{"compound": "Fe₃Ir₄Si", "space_group": "No. 139", "method": "HISS", "calculated bandgap energy [eV]": 0.00}
{"compound": "C6H11NSe5", "space_group": "P1", "system": "at 2 GPa", "method": "r²SCAN+D3(BJ)-ATM", "electron band mass [m₀]": 1.37}